{"compound": "α-cristobalite SiO2(101) with 4.9 single silanols per nm²", "system": "band of the O-H stretch of weakly hydrogen-bonded OH bonded to Si (one mode per cell) at the reacting site before the step O-Ru(C5H5)(CO)2* + H2O → O-Ru(OH)(CO)2* + CpH (earlier: RuCpEt(CO)2 binds at O-H and loses Et as C2H6), 1.6 nm² cell", "method": "DFT-PBEsol", "remark": "not checked against measurements", "infrared intensity (per cell, field normal to the surface) [km/mol]": 77}